We ran PBEsol on BaPbZr2O6 in P4/mmm, no. 123 (remark: doubtful: it includes the strain energy of another functional's geometry) and found that its formation energy is -2.94 eV per atom.